bare (100) face of TiN, reaction [C6H5O3P]H* + Ru(EtCp)2 → [C6H5O3P]Ru(EtCp)* + EtCpH (Ru(EtCp)2 = bis(ethylcyclopentadienyl)ruthenium) at a full inhibitor layer of phenylphosphonic acid (bound by PhPO3H2 → PC6H6O3* + ½ H2; 4.5 per nm²), 1.78 nm² cell, gas at 10 Pa / transition-state theory on optB88-vdW//r2SCAN+rVV10 (remark: not checked against measurements; from a constrained structure, not a true saddle; its electronic state is in doubt; the final products' energy is unknown; with estimated vibrations) / lg(r_net / s⁻¹) per site, competing pathways excluded, T = 150 °C -74.7 / lg(r_net / s⁻¹) per site, competing pathways excluded, T = 250 °C -60.6 / lg(r_net / s⁻¹) per site, competing pathways excluded, T = 350 °C -51.0
a-Ta2O5 with an OH site density of 4.7 sites/nm², reaction O-[C5H13O2Si]* + MoCl5 → O-MoCl4* + [C5H13O2Si]Cl at a full inhibitor layer of trimethoxy(propyl)silane (bound by Si(nPr)(OMe)3 + H* → SiC5H13O2* + CH4O; 1.6 per nm²), less one molecule per cell,, 1.27 nm² cell, gas at 10 Pa / transition-state theory on optB88-vdW//r2SCAN+rVV10 (remark: not checked against measurements; a higher saddle may lie on the way; from a constrained structure, not a true saddle; one patch of a glass that a learned potential made; other bonds change too; the slab has a lower form; with estimated vibrations) / lg(r_net / s⁻¹) per site, competing pathways excluded, T = 250 °C -16.7 / lg(r_net / s⁻¹) per site, competing pathways excluded, T = 400 °C -12.8 / lg(r_net / s⁻¹) per site, competing pathways excluded, T = 550 °C -10.6